Simulation summary

Crystal; Space group; Case; Method; Remark; Energy of substitution [eV]
tetragonal Sc₂RuAgC; P4/mmm; Au substitutional on Ru (Au_Ru), 1 out of 6; r2SCAN+rVV10; -; 0.5
rhombohedral Ca₂LaAl₉; R-3m; Mg substitutional on Ca (Mg_Ca), 1 out of 8; PBEsol; -; 1.0
γ-MoC; P-6m2; Bi substituting for Mo, 1 in 18; PET-OMat-S (machine-learned potential); -; 7.4
orthorhombic La₂Pd₃IrSn₄; C222; In substitutional on Pd (In_Pd) (4-fold site), 1 out of 9; optB88-vdW; doubtful: it includes the strain energy of another functional's geometry; 1.4